Computed values

| compound | symmetry | system | functional | remark | result |
|---|---|---|---|---|---|
| Sr$_{3}$LiPd$_{3}$ | Cmcm | +3.6% shear deformation between [010] and [100] | SevenNet-l3i5 (machine-learned potential) | - | energy relative to the unstrained structure 1.811 meV/atom; shear stress τ 0.619 GPa |
| BaFe$_{4}$O$_{7}$ | P6$_{3}$/m | +0.75% [1$\bar{1}$00] uniaxial strain | DFT (PBEsol) | not the ground state; doubtful | energy relative to the unstrained structure 0.260 meV/atom; applied uniaxial stress (σ > 0 for tension) 0.891 GPa |
| Ga$_{6}$AsP$_{5}$ | C222 | +1.6% uniaxial deformation along [010], cell otherwise fixed | DFT (PBEsol) | - | energy relative to the unstrained structure 1.910 meV/atom; applied uniaxial stress (σ > 0 for tension) 2.047 GPa |
| cubic antiperovskite Ca3GeO | Pm-3m | +1% biaxial strain in the (001) plane | WC | - | energy relative to the unstrained structure 1.758 meV/atom; average in-plane stress (tensile positive) 1.401 GPa |
| Bi2SbTe3 | P-3m1 | -4.5% uniaxial strain along [0001], other dimensions held | r²SCAN+D3(BJ) | doubtful | energy relative to the unstrained structure 9.506 meV/atom |
| HfZrPt$_{12}$In$_{2}$ | I4/mmm | under biaxial strain of +3% in the (110) plane | PET-MAD-S 1.6 (machine-learned potential) | - | energy relative to the unstrained structure 20.80 meV/atom; average in-plane stress (tensile positive) 6.743 GPa |
| LiSc2BiO6 | R3 | -2.25% biaxial strain in the (0001) plane, other dimensions held | PET-OMAD-S (machine-learned potential) | - | energy relative to the unstrained structure 11.90 meV/atom; average in-plane stress (tensile positive) -7.554 GPa |
| keatite (SiO2) | P43212 | +3.6% shear strain between [001] and [110] | Vashishta (force field) | - | energy relative to the unstrained structure -0.178 meV/atom; shear stress τ 0.458 GPa |